1. orthorhombic Ti<sub>2</sub>NbSb (Ama2, no. 40), under biaxial strain of -0.75% in the (001) plane: HSE06 DOS within ~0.2 eV of E<sub>F</sub> 0.843 states/eV per atom
2. tetragonal NbNi<sub>4</sub>Pd<sub>2</sub>Zn (P-4m2, no. 115): LAK DOS within ~0.2 eV of E<sub>F</sub> 0.690 states/eV per atom